Calculated properties

A C atom (bonded to 3 H and C; one of 3 alike) of intact adsorbed AlEt3 on bare MgO(100) (coverage 0.71 per nm²) was studied in HSE06 ΔSCF on r²SCAN+rVV10 geometries (remark: not checked against measurements), where its C 1s BE shift from gas-phase Et3Al (reference atom: C bonded to 3 H and C) equals -1.44 eV.
A C atom (in CH3; bonded to 3 H, and to Ge of the surface) of reacted GaMe3 (split into C2H6Ga (on Ge) and CH3 (on Ge)) on H–Ge(100)(2×1) with one Ge–H bond per dimer atom (surface coverage 0.78 nm⁻²) was studied in PBEsol ΔSCF on r²SCAN+rVV10 geometries (remark: not checked against measurements; other products may be lower), where its C 1s core-electron binding energy shift (ΔCEBE) from C attached to 3 H and one Ga in gaseous Me3Ga equals -0.67 eV.
Within r²SCAN ΔSCF on r²SCAN+rVV10 geometries, a C atom (bonded to 3 H and C; C-C 1.54 Å) of intact adsorbed Ta(NtBu)(NEt2)3 on bare α-Al2O3(0001) (coverage 0.73 per nm²) (remark: not checked against measurements; partly dissociated, with a bond stretched by over 18%) is found to have a core-level C 1s binding-energy shift (relative to C bonded to 3 H and C in gaseous Ta(NtBu)(NEt2)3, 1.53 Å from its heavy neighbour) of 0.75 eV, an initial-state part of the C 1s shift (relative to C bonded to 3 H and C in gaseous Ta(NtBu)(NEt2)3, 1.53 Å from its heavy neighbour) of 1.75 eV and a final-state (screening) part of the C 1s shift (relative to C bonded to 3 H and C in gaseous Ta(NtBu)(NEt2)3, 1.53 Å from its heavy neighbour) of -1.00 eV.
Within r²SCAN ΔSCF on r²SCAN+rVV10 geometries, a C atom (in C12H29O4Zr; bonded to 3 H and C; one of 8 alike) of reacted Zr(OiPr)4 (turned into C12H29O4Zr (with H from the slab, on O)) on low-cristobalite SiO₂ (101) facet terminated by single silanols at 4.9/nm² (surface coverage 0.61 nm⁻²) (remark: not checked against measurements; other products may be lower) is found to have a core-level C 1s binding-energy shift (relative to C bonded to 3 H and C in gaseous Zr(OiPr)4) of -0.36 eV, an initial-state part of the C 1s shift (relative to C bonded to 3 H and C in gaseous Zr(OiPr)4) of 0.15 eV and a final-state (screening) part of the C 1s shift (relative to C bonded to 3 H and C in gaseous Zr(OiPr)4) of -0.51 eV.
Within r²SCAN ΔSCF on r²SCAN+rVV10 geometries, a C atom (in C2H6N; bonded to 3 H and N; one of 2 alike) of reacted Sn(NMe2)4 (split into C6H18N3Sn (on In) and C2H6N (on P)) on clean (110) surface of InP (surface coverage 0.68 nm⁻²) (remark: not checked against measurements; other products may be lower) is found to have a XPS chemical shift of C 1s relative to carbon bonded to 3 H and N in gaseous tetrakis(dimethylamino)tin of -0.49 eV, an initial-state contribution to the C 1s core-level shift relative to C bonded to 3 H and N in gas-phase Sn(NMe2)4 of 1.25 eV and a ΔE_FS(C 1s) relative to C bonded to 3 H and N in gaseous Sn(NMe2)4 of -1.74 eV.
A C atom (bonded to 3 H and N; C-N 1.45 Å; one of 2 alike) of intact adsorbed Ta(NMe2)5 on Ir(111), with a quarter layer of O in fcc hollows (2×2) (coverage 0.98 per nm²) was studied in r²SCAN ΔSCF on r²SCAN+rVV10 geometries (remark: not checked against measurements; at best metastable, as a reacted form is lower), where its C 1s binding energy plus the adsorbate-free surface's work function, minus the 1s binding energy of C bonded to 3 H and N in gas-phase Ta(NMe2)5 equals -0.19 eV.
Within r²SCAN ΔSCF on r²SCAN+rVV10 geometries, a C atom (in C5H9O2; bonded to 3 H and C; one of 3 alike) of reacted tBuCOOH (split into C5H9O2 (on Hf) and H (on O)) on amorphous HfO₂ surface with OH at an areal density of 6.7 nm⁻² (surface coverage 0.84 nm⁻²) (remark: not checked against measurements; one small patch, and a learned potential made the glass; other products may be lower) is found to have a core-level C 1s binding-energy shift (relative to C bonded to 3 H and C in gaseous tBuCOOH, a mean over 3 such atoms) of -0.70 eV, an initial-state part of the C 1s shift (relative to C bonded to 3 H and C in gaseous tBuCOOH, a mean over 3 such atoms) of 0.13 eV and a final-state (screening) part of the C 1s shift (relative to C bonded to 3 H and C in gaseous tBuCOOH, a mean over 3 such atoms) of -0.83 eV.
A C atom (bonded to H and 2 C, and to Mo of the surface; C-C 1.45 Å, C-surface Mo 2.20 Å; one of 3 alike) of intact adsorbed aniline on bare Mo(110) (coverage 0.89 per nm²) was studied in RPBE ΔSCF on r²SCAN+rVV10 geometries (remark: not checked against measurements), where its core-level C 1s binding-energy shift (relative to C bonded to H and 2 C in gaseous aniline, a mean over 3 such atoms, after adding the adsorbate-free surface's work function) equals -0.98 eV.
Within RPBE ΔSCF on r²SCAN+rVV10 geometries, a C atom (bonded to 2 H and 2 C; one of 2 alike) of intact adsorbed BuSH on bare Co(0001) slab (surface coverage 1.19 nm⁻²) (remark: not checked against measurements; at best metastable, as a reacted form is lower; the hole is probably overscreened in this small cell) is found to have a core-level C 1s binding-energy shift (relative to C bonded to 2 H and 2 C in gaseous BuSH, the lower in binding energy of 2 such, after adding the adsorbate-free surface's work function) of -0.77 eV.
A C atom (bonded to H and 2 C; one of 3 alike) of intact adsorbed pyridine on bare a-InGaZnO₄ (surface coverage 0.86 nm⁻²) was studied in HSE06 ΔSCF on r²SCAN+rVV10 geometries (remark: not checked against measurements; one small patch, and a learned potential made the glass), where its core-level C 1s binding-energy shift relative to C bonded to H and 2 C in gaseous pyridine, a mean over 3 such atoms equals 0.71 eV.
Within PBEsol ΔSCF on r²SCAN+rVV10 geometries, a C atom (in C6H18N3Si; bonded to 3 H and N; C-N 1.49 Å) of reacted SiH(NMe2)3 (split into C6H18N3Si (on N and Si) and H (on N)) on bare β-Si3N4(0001) (coverage 0.67 per nm²) (remark: not checked against measurements; the surface is metastable, as it has a lower form; other products may be lower) is found to have a ΔBE(C 1s) vs. C bonded to 3 H and N in SiH(NMe2)3(g) of -0.60 eV.
Within r²SCAN ΔSCF on r²SCAN+rVV10 geometries, a C atom (bonded to H, 2 C and Ru; one of 3 alike) of intact adsorbed (2,4-dimethylpentadienyl)(ethylcyclopentadienyl)ruthenium on bare Ru(0001) slab (surface coverage 0.99 nm⁻²) (remark: not checked against measurements; partly dissociated, with a bond stretched by over 18%) is found to have a core-level C 1s binding-energy shift (relative to C bonded to H, 2 C and Ru in gaseous Ru(EtCp)(dmpd), a mean over 3 such atoms, after adding the adsorbate-free surface's work function) of -0.22 eV, an initial-state part of the C 1s shift (relative to C bonded to H, 2 C and Ru in gaseous Ru(EtCp)(dmpd), a mean over 3 such atoms, after adding the adsorbate-free surface's work function) of 1.80 eV and a final-state (screening) part of the C 1s shift (relative to C bonded to H, 2 C and Ru in gaseous Ru(EtCp)(dmpd), a mean over 3 such atoms, after adding the adsorbate-free surface's work function) of -2.02 eV.
A C atom (bonded to H and 2 C; one of 4 alike) of intact adsorbed benzotriazole on clean (100) surface of TiN (surface coverage 0.86 nm⁻²) was studied in PBEsol ΔSCF on r²SCAN+rVV10 geometries (remark: not checked against measurements), where its core-level C 1s binding-energy shift (relative to C bonded to H and 2 C in gaseous benzotriazole, a mean over 4 such atoms, after adding the adsorbate-free surface's work function) equals -3.19 eV.
Within r²SCAN ΔSCF on r²SCAN+rVV10 geometries, a C atom (in a molecule with no bond to the surface; bonded to 2 H and 2 C) of intact adsorbed EtCOOH on Si(100)-(2×1), with one OH and one H on each dimer, and every OH on the same side of the row (coverage 0.85 per nm²) (remark: not checked against measurements; the surface is metastable, as it has a lower form; at best metastable, as a reacted form is lower) is found to have a core-level C 1s binding-energy shift (relative to C bonded to 2 H and 2 C in gaseous EtCOOH) of -1.22 eV, an initial-state part of the C 1s shift (relative to C bonded to 2 H and 2 C in gaseous EtCOOH) of 0.05 eV and a final-state (screening) part of the C 1s shift (relative to C bonded to 2 H and 2 C in gaseous EtCOOH) of -1.27 eV.
A C atom (in C2H6N; bonded to 3 H and N; one of 2 alike) of reacted Sn(NMe2)4 (split into C6H18N3Sn (on Cu) and C2H6N (on Cu)) on bare Cu(100) slab (surface coverage 0.99 nm⁻²) was studied in RPBE ΔSCF on r²SCAN+rVV10 geometries (remark: not checked against measurements; other products may be lower), where its C 1s BE shift vs. C bonded to 3 H and N in Sn(NMe2)4(g) (WF of adsorbate-free surface added) equals -1.71 eV.
Within CCSD(T) with a fixed core hole on r²SCAN+rVV10 geometries, a C atom (bonded to 3 H and Al) of gaseous methylaluminium (AlMe) (molecule in isolation) (remark: its lab check passed, but lacked some of these elements) is found to have a C 1s BE shift from C with 4 bonded H neighbors in CH₄ vapor of -1.53 eV.